## CaNi35Zn22Ge6 (Cmmm)
r2SCAN results
remark: the magnetic order is undecided
net magnetic moment: 0.01 μB per atom

## LiBi3O3SIF (P21/m)
r²SCAN+rVV10 results
net magnetic moment: 0.00 μB per atom

## G-phase Ti6Co7Al16
r2SCAN results
net magnetic moment: 0.13 μB per atom

## Cs4Ga3BTe8 (Cc)
r²SCAN+rVV10 results
net magnetic moment: 0.00 μB per atom

## SrScRh3Sn2 (P4/nmm)
r²SCAN+rVV10 results
net magnetic moment: 0.00 μB per atom

## Zr9Ta3Pd32Al14 (P4mm)
r2SCAN results
net magnetic moment: 0.00 μB per atom

## KZn(NH2)2F (C2/c)
HSE06 results
net magnetic moment: 0.00 μB per atom

## GdTi16Ge15O47N (P1)
r²SCAN+U+rVV10 results
remark: the magnetic order is undecided
net magnetic moment: 0.09 μB per atom

## PrC16Br2 (Imma)
r²SCAN+rVV10 results
remark: 4f moments left out
net magnetic moment: 0.00 μB per atom

## Sc2V3O6 (Pnma)
r²SCAN+U results
net magnetic moment: 0.00 μB per atom

## Ba7Ge2S6 (Imm2)
r2SCAN results
net magnetic moment: 0.00 μB per atom

## Mg3NiO4 (P4/m)
r²SCAN+U results
net magnetic moment: 0.00 μB per atom